Computed values

MeSH adsorbed on bare α-MoO3(010), non-dissociative adsorption, θ = 0.77 nm⁻²; r2SCAN+rVV10 (remark: the gap nearly closes, so it's sensitive to the cell and method); adsorbate net charge from Bader analysis 0.10 e; adsorption-induced vacuum level shift -0.40 eV
gas-phase dissociation HfMe(NMe2)⁺ → Hf(NMe2) + CH3⁺; ωB97M-V//ωB97X-D3(BJ) (remark: not checked against measurements); ΔE of dissociation at 0 K 6.57 eV
a free-standing (111) film of 5 cation layers cut from polar orthorhombic (Pca21) ZrO2, polar axis c, with 4 H2O taken up on each face per 46 Å² cell; one-shot HSE06 on r2SCAN+rVV10 orbitals and geometries (remark: this method missed its lab check; some molecules are loosely bound and turn easily; sensitive to the arrangement of H; the k-mesh can miss a band edge); bulk-based ionization potential (IP) of the positive polar face 5.93 eV; E_vac − E_VBM(bulk) at the negative polar surface 9.01 eV
Cl atom transfer from adsorbed SiClI to the Si-terminated (112) surface of tetragonal MoSi2, leaving SiI*; rev-vdW-DF2 (remark: this method missed its lab check); activation energy from the adsorbed reactant 0.28 eV
cubic Y2O3 in Ia-3, interstitial B; DFT-r2SCAN (remark: the spin is unsure; a lower state may be missing; this charge state isn't settled); local magnetic moment on the B atom in charge state 0, within its PAW sphere 0.17 μ_B
clean Mo(110) surface, surface Mo atom (bonded to 10 Mo, and to C of the adsorbate; 0.1 Å above the adsorbate-free surface's top heavy atom) beside the adsorbed product of the step OMe* → H2C=O* + H* (earlier: OMe is adsorbed alone), surface coverage 0.89 nm⁻²; PBEsol ΔSCF on r2SCAN+rVV10 geometries (remark: the product may have lower forms); Mo 3d5/2 XPS peak position on a Fermi-referenced binding-energy scale calibrated with one measured line 227.77 eV; Mo 3d5/2 relative binding energy (substrate line set to zero) -0.13 eV
clean Ru(0001) surface, reaction Ru(cymene)(chd) → C16H21Ru* + H* (by C-H scission; Ru(cymene)(chd) = (1,3-cyclohexadiene)(p-cymene)ruthenium) at a full inhibitor layer of aniline (bound by aniline → C6H6N* + ½ H2; 1.9 per nm²), less one molecule per cell,, in-plane cell area 1.57 nm²; optB88-vdW//r2SCAN+rVV10 (remark: not checked against measurements; a higher saddle may lie on the way); E_TS − E(separated reactants) -1.74 eV; ΔE_TS, inhibited minus uninhibited surface, each at its best site 0.01 eV
CoCl2(10-14), reaction Co* + pyridine(g) → Co(py)* (py = pyridine) at a top Co atom (originally bonded to 5 Cl), 1.49 nm² cell; RPBE//r2SCAN+rVV10 (remark: not checked against measurements); ligand uptake energy (negative = exothermic) -0.51 eV
HfSiO4 in I41/amd, Zn on Hf's site, charge -2; DFT-r2SCAN; O Bader charge averaged over 4 atoms located 2.1 Å from the center of the defect -1.49 e; O Bader charge averaged over 4 atoms located 2.4 Å from the center of the defect -1.49 e; Si Bader charge averaged over 2 atoms located 3.0 Å from the center of the defect 3.22 e; Hf Bader charge averaged over 4 atoms located 3.5 Å from the center of the defect 2.73 e; Bader effective charge of an individual Si atom at a distance of 3.6 Å from the defect center 3.20 e
Br in place of one N atom 2.1 Å below the TiN(100) surface; r2SCAN+rVV10 on rescaled rev-vdW-DF2 geometries (remark: the same calculation in rev-vdW-DF2 missed its lab check on pure metals; run without spin, though it may be magnetic); substitution energy (Br taken from gaseous HBr minus ½ H2, N returned to gaseous NH3 minus 3/2 H2) 7.23 eV; segregation energy ΔE_seg referenced to a like site 4.3 Å beneath the surface (negative values favour this site) 0.47 eV
the reaction cyclo[CH2CH2CH2CH2CH2CH2CH2CH]* → cyclo[CH2CH2CH2CH2CH2CH2CHCH]* + H* on Al/Ir-terminated IrAl(110); harmonic transition-state theory on r2SCAN+rVV10//rev-vdW-DF2 (remark: the same calculation in rev-vdW-DF2 missed its lab check on barriers); log10 k_fwd (s⁻¹) at 200 °C 8.6; log10 k_fwd (s⁻¹) at 300 °C 9.4; log10 k_fwd (s⁻¹) at 400 °C 10.0; log₁₀(k_−1/s⁻¹), reverse step, per site with θ = 1 for each reacting adsorbate, T = 300 °C 0.2
BaCd in Pm-3m, cubic, relaxed using the r2SCAN functional; DFT-r2SCAN; G/A (ballistic) across (001) 0.439 ×10¹⁵ S/m²; G/A (ballistic) across (110) 0.476 ×10¹⁵ S/m²; G/A (ballistic) across (111) 0.501 ×10¹⁵ S/m²
hydroxylated m-HfO2(-111) with terminal and bridging OH coverages of 2.3 and 2.3 nm⁻², C atom (in C7H9Ru; bonded to 3 C and Ru) of the adsorbed product of the step O-H* + Ru(EtCp)2 → O-Ru(EtCp)* + EtCpH, surface coverage 0.76 nm⁻²; r2SCAN ΔSCF on r2SCAN+rVV10 geometries (remark: its lab check passed, but had no case like this; the product may have lower forms); BE(C 1s) relative to E_vac of the surface prior to adsorption (single-line experimental calibration) 290.20 eV
Ce-doped t-HfO2 (P42/nmc, 6.25% Ce on cation sites), film constrained in plane to the (111) net of the polar phase, biaxially strained by +3%, own lowest-energy orientation, alloy modeled by one Hf30Ce2O64 SQS; r2SCAN+rVV10 (remark: not checked against measurements; the tetragonal cell is distorted, and is tetragonal only on average); mean optical dielectric constant 4.86
HgSnSr in P6_3mc, hexagonal; DFT-r2SCAN; unit-cell parameter a 4.930 angstrom; cell length c 8.354 angstrom
gaseous SiMe3(CH2Ph); PBE0-D3(BJ); shortest Si-C distance, centre to ligand 1.872 angstrom; maximum Si-C distance between the central atom and its ligands 1.896 angstrom; intrinsic atomic orbital charge on the central Si 1.19 e; net atomic charge of the central silicon atom by Bader partitioning 2.83 e
clean W(110) surface, reaction Mo(NtBu)2(NMe2)2 → C12H29MoN4* + H* (by C-H scission; Mo(NtBu)2(NMe2)2 = bis(tert-butylimido)bis(dimethylamido)molybdenum), in-plane cell area 1.48 nm²; rev-vdW-DF2//r2SCAN+rVV10 (remark: r2SCAN+rVV10 missed its lab check on barriers); reaction barrier from the adsorbed state 0.39 eV; E_TS − E(separated reactants) -4.44 eV
polar orthorhombic (Pca21) HfO2 with Zr on 75% of the cation sites, with the dopants filling adjacent cation planes in turn, normal to the polar phase's a axis, stress-free, Zr24Hf8O64 cell; DFT-PBEsol; mean static dielectric constant at fixed strain 25.3; ε_11^S (static, a = long axis) 21.9; static relative permittivity ε_r along the b axis at constant strain 27.9; ε_c at fixed strain (static, polar axis) 26.0
fluorinated wurtzite ZnO(0001), with 5.6 bridging F per nm², surface O atom (bonded to 4 Zn; 1.7 Å below the surface's top heavy atom; one of 6 alike); HSE06 ΔSCF on r2SCAN+rVV10 geometries (remark: its lab check passed, but had no case like this; the slab has an unscreened polarization field); O 1s binding energy (referenced to the vacuum level, calibrated to one measured line) 535.91 eV
B2 AgMg, relaxed using the r2SCAN functional; r2SCAN + spin-orbit coupling; ρλ at constant λ 9.27 ×10⁻¹⁶ Ω m²
dissociation of adsorbed SiI3N(CH3)2 into adsorbed N(CH3)2 and SiI3 on the Si-terminated (112) surface of tetragonal WSi2; harmonic transition-state theory on rev-vdW-DF2 (remark: this method missed its lab check on barriers; only an estimate, as no saddle converged; further bonds break past the saddle); log10 k_fwd (s⁻¹) at 200 °C 9.7; log10 k_fwd (s⁻¹) at 300 °C 10.1; log10 k_fwd (s⁻¹) at 400 °C 10.5; log₁₀(k_−1/s⁻¹), reverse step, per site with θ = 1 for each reacting adsorbate, T = 300 °C -1.9; log10 of the reactive uptake coefficient per gas-surface collision at T = 300 °C 0.0
Ag segregated to the coincidence interface between Cu(111) and C-terminated 3C-SiC(-1-1-1), A = 0.72 nm² per solute, coincidence lattice of 13:9 surface meshes, azimuthal rotation 13.9°, SiC strained by -1.4% and -1.4%; DFT-PBEsol (remark: the same calculation in r2SCAN missed its lab check; an idealized interface, with no sites tried inside the SiC; includes a transfer of charge that parted faces wouldn't have); Rice-Wang change in work of separation per solute atom, solute on the SiC fracture surface (negative if embrittling) -0.01 eV
reaction Ni(iPr-dad)2(g) + AlI3(g) → NiAl(s) + 6 C2H2(g) + 4 HCN(g) + 13/2 H2(g) + 3 HI(g), iPr-dad: 1,4-diisopropyl-1,4-diazabutadiene; RPBE//rev-vdW-DF2 (remark: this method missed its lab check, putting depositions too far uphill); reaction energy without zero-point or thermal corrections 21.93 eV; reaction Gibbs energy at 200 °C with all gaseous species at partial pressures of 1 bar 6.72 eV; reaction Gibbs energy at 300 °C with all gaseous species at partial pressures of 1 bar 4.11 eV; reaction Gibbs energy at 400 °C with all gaseous species at partial pressures of 1 bar 1.48 eV
cyclo-[CH(SiH2)CHCHCHCH] on Si-terminated CoSi2(111); rev-vdW-DF2; q_ads (Bader) -0.32 e; change in work function due to adsorption of one adsorbate per 1.12 nm² -0.75 eV; ω_max of the adsorbate (harmonic) 3112 cm⁻¹
MnCl2(10-14) slab, reaction Mn(acac)* + Cl* → Mn vacancy + MnCl(acac)(g) at a top Mn atom (originally bonded to 5 Cl), 1.58 nm² slab cell; RPBE//r2SCAN+rVV10 (remark: not checked against measurements); etch product desorption energy 0.37 eV
B3 AlAs, Mg substituting for Al, BTE-RTA, T = 300 K, q = -1, n_def = 1e20 cm⁻³, carrier-phonon scattering not included; PBEsol (partly with r2SCAN force constants) + T-matrix and Boltzmann transport (remark: the same calculation in r2SCAN missed its lab check on dopants that give free carriers; the defect's scattering is probably a little low); phonon frequency f_50 at 50% of the accumulated κ_ph 1.6 THz; phonon mean free path (MFP) at which cumulative κ reaches 50% of the total 370 nm
w-BeO with a 180° domain wall on (10-10), IDB* zigzag inversion domain boundary, +4% biaxial strain perpendicular to the c axis; HSE06 on r2SCAN+rVV10 geometries (remark: not checked against measurements; small changes of the gap are unreliable); theoretical VBM–CBM gap (of a single domain, on the supercell's k-mesh) 8.78 eV; theoretical VBM–CBM gap (with the walls, on the supercell's k-mesh) 8.70 eV; ΔE_v (relative to single domain) 0.05 eV; conduction band edge relative to a single domain's -0.04 eV
amorphous SiO2 with a surface OH density of 4.1 nm⁻², band of the bend of OH bonded to Si (mixed with the Si-O stretch of OH bonded to Si; one mode per cell) at the reacting site after the step O-H* + O-SiCl3* → (O)2SiCl2* + HCl (earlier: SiCl4 binds at O-H and loses Cl as HCl), 1.5 nm² per periodic cell; DFT-PBEsol (remark: not checked against measurements; one small patch, and a learned potential made the glass; the product may have lower forms); per-cell infrared absorption intensity for light polarized normal to the surface 1.1 km/mol
reaction RhCl(PF3)2(g) + SiH2Cl2(g) → Rh(SiHCl2)(PF3)2(g) + HCl(g); r2SCAN-D4//ωB97X-D3(BJ) (remark: not checked against measurements); enthalpy of the singlet transition state for step 1 of 2 relative to the separated reactants at 298 K -93.2 kJ/mol
wurtzite AlN with Hf on 6.25% of the cation sites and compensating vacancies on 2.08% of the cation sites, (0001) film at -3% biaxial strain, one quasi-random Al44Hf3N48 cell; DFT-r2SCAN (remark: not checked against measurements); static dielectric constant perpendicular to c at fixed strain 7.98; static dielectric constant along c at fixed strain 9.51
gaseous WCl5(NHMe2)⁻, triplet, anion of: pentachloro(dimethylamine)tungsten; ωB97X-D3(BJ); vibrational zero-point energy 2.804 eV
ZrO2 (polar orthorhombic Pca2₁) doped with Mg on 9.38% of the cation sublattice and charge-balanced by vacancies on 4.69% of O sites, 0 GPa, one Zr29Mg3O61 quasirandom supercell, spatially uniform +P to −P switching, tetragonal pathway; r2SCAN+rVV10 (remark: this method missed its lab check; a more distorted form of the stress-free polar phase is lower; probably an upper bound; real films switch at far lower fields); intrinsic switching field from the maximum slope of the energy path, forward 7.6 MV/cm; E_c,int from the path's maximum slope, backward direction 5.6 MV/cm